| crystal | case | method | remark | result |
|---|---|---|---|---|
| oxygen vacancy (V_O) close to the interface between amorphous Al2O3 and amorphous InGa3Zn2O8 | 5.1 Å into the amorphous Al2O3 from interface 2, total charge +1, reaction: H in the O vacancy → the vacancy + H on a nearby anion | HSE06 + transition-state theory with a kT/h prefactor | one path at one site in one model; not checked against measurements | common logarithm of the forward rate coefficient in s⁻¹, with zero-point correction, at 125 °C -10.0; common logarithm of the forward rate coefficient in s⁻¹, with zero-point correction, at 400 °C -0.4 |
| oxygen vacancy (V_O) close to the interface between amorphous Hf0.5Zr0.5O2 and amorphous SiO2 | 1.2 Å into the amorphous Hf0.5Zr0.5O2 from interface 1, total charge +1, reaction: H in the O vacancy → the vacancy + H on a nearby anion | HISS + transition-state theory with a kT/h prefactor | one path at one site in one model; not checked against measurements | common logarithm of the forward rate coefficient in s⁻¹, with zero-point correction, at 125 °C -26.4; common logarithm of the forward rate coefficient in s⁻¹, with zero-point correction, at 400 °C -10.1; log10 of the backward rate constant in s⁻¹, including ZPE correction, at 125 °C 6.8; log10 of the backward rate constant in s⁻¹, including ZPE correction, at 400 °C 9.5 |
| an N dangling bond (backed by two Si) near the interface of Si3N4 on Si(001) | 1.6 Å into the amorphous Si3N4 from interface 1, total charge 0, reaction: N-H → bare N + H on a nearby anion | HISS + transition-state theory with a kT/h prefactor | one path at one site in one model; not checked against measurements | common logarithm of the forward rate coefficient in s⁻¹, with zero-point correction, at 125 °C -6.4; common logarithm of the forward rate coefficient in s⁻¹, with zero-point correction, at 400 °C 1.7; log10 of the backward rate constant in s⁻¹, including ZPE correction, at 125 °C 9.4; log10 of the backward rate constant in s⁻¹, including ZPE correction, at 400 °C 11.1 |
| Si4O5N2 on Si(001) | Si dangling bond (backed by three Si, a model of the Pb1 centre) near the interface, 1.0 Å into the Si from interface 2, total charge 0, reaction: Si• + H2 → Si-H + H | HSE06 + transition-state theory with a kT/h prefactor | one path at one site in one model; the released atom ends up bonded, not free; this method missed its lab check | common logarithm of the forward rate coefficient in s⁻¹, with zero-point correction, at 125 °C 2.5; common logarithm of the forward rate coefficient in s⁻¹, with zero-point correction, at 400 °C 7.0; log10 of the backward rate constant in s⁻¹, including ZPE correction, at 125 °C 7.8; log10 of the backward rate constant in s⁻¹, including ZPE correction, at 400 °C 10.1 |